We ran HSE06 hybrid DFT on Co4 Ni1 Pt5(110) in P4/mmm (t_film = 5.7 Å) (remark: doubtful: it includes the strain energy of another functional's geometry) and found that its surface energy γ is 1.83 J/m².
When the (0001) surface of Co2Si3 in P-3m1 (9.3 Å film) is calculated with r2SCAN meta-GGA (remark: doubtful: a missing or small moment may come from starting with too little spin, or none), the N(E) within ~0.2 eV of E_F is 0.647 states/eV per atom.
When As1 La1 N1 Zn1 in P6₃mc is calculated with DFT (PBEsol), the formation enthalpy is -0.73 eV per atom.
When C6 Ti5 Zr1 in P3̄m1 is calculated with r2SCAN+rVV10, the N(E) within ~0.4 eV of E_F is 0.142 states/eV per atom.
We ran DFT (PBEsol) on a neutral palladium-site vacancy (V_Pd) in Li1 Pd2 in Fd3̄m (24 atoms per supercell) and found that its N(E) within ~0.4 eV of E_F is 0.622 states/eV per atom.
When a (0001) film of Li (about 15 Å thick, with Ag for the outermost Li) is calculated with HSE06 hybrid DFT, the calculated bandgap is 0.00 eV.
When P substituting for Se (site 2 of 3) in Ta2PdSe6 in C2/m (1 in 18) is calculated with MS0 (remark: doubtful: it includes the strain energy of another functional's geometry), the ΔE_sub is 1.48 eV.
When a neutral Ni-on-Cu antisite (site 1 of 2) in Ni3Cu4 in I4/mmm (35-atom cell) is calculated with r2SCAN meta-GGA, the N(E) within ~0.4 eV of E_F is 0.813 states/eV per atom, the near-E_F spin polarization is -41.38 % and the largest atomic spin magnetic moment is 0.707 Bohr magnetons.
When B1 Cu1 Pd3 Sr1 in P6/mmm is calculated with HSE06 hybrid DFT, the N(E) within ~0.4 eV of E_F is 0.237 states/eV per atom.
We ran r2SCAN+rVV10+SOC on Ag1 Cu3 Pd2(101) in P4/mmm (t_film = 8.5 Å) and found that its surface energy γ is 2.02 J/m².
When iron incorporated on the cobalt sublattice (Fe_Co) in Co1 Pd1 Pt1 V1 in I4̄m2 (substituted fraction x = 1/8) is calculated with r2SCAN meta-GGA (remark: doubtful), the ΔE_sub is -0.21 eV.
We ran r2SCAN meta-GGA on Ag2 Fe1 La5(010) in Pbam (t_film = 12.2 Å) and found that its calculated bandgap is 0.00 eV.